Calculated properties

When Ta on the Sc site in Mg2ScZn [No. 139] (substituted fraction x = 1/10) is calculated with HSE06, the electronic density of states near the Fermi level (within about 0.4 eV) is 0.371 states/eV per atom.